* La4Se3S3 [Pmc21]: LDA volume 25 A^3/atom